Computed values

Q: What does GGA-PBEsol give for PtZn8 (I4/mmm) (on the lattice of PtPd8)?
A: The electronic DOS in a window of about ±0.2 eV centered on the Fermi energy is 0.295 states/eV per atom.

Task: estimate the WC result for Cu2Co3 (Fmmm) (at 5 GPa).
Answer: electronic DOS in a window of about ±0.2 eV centered on the Fermi energy 0.943 states/eV per atom, spin polarisation of the electronic states near the Fermi level -67.53 % and maximum spin magnetic moment on a single atom 1.690 Bohr magnetons

Q: What does r2SCAN meta-GGA give for LiHfRh4Zn2 (No. 123)?
A: The electronic DOS in a window of about ±0.2 eV centered on the Fermi energy is 0.472 states/eV per atom.

Q: What does DFT-LDA give for TiZr2Cu (No. 99) (on the lattice of TiMo2Cu)?
A: The electronic DOS in a window of about ±0.2 eV centered on the Fermi energy is 0.991 states/eV per atom and the mean Fermi velocity ⟨v_F⟩ is 3.285 10⁵ m/s.